Simulation summary

Task: estimate the ωB97M-V/SMD//B3LYP-D4 with no outer waters result for the aqueous [Ca(C6H4O2)(OH)(H2O)5]⁻ ion (distorted dodecahedral, singlet, ligand bound by 2 phenolic O; ligand, in any protonation state: catecholate).
Answer: lowest Wiberg bond order from Ca to the ligand's phenolic O 0.05, highest Wiberg bond order from Ca to the ligand's phenolic O 0.07, Wiberg bond index (WBI) between Ca and the hydroxo ligand 0.06, smallest Wiberg bond order among the Ca–OH2 bonds 0.04 and highest Wiberg bond index (WBI) between Ca and a coordinated water molecule 0.05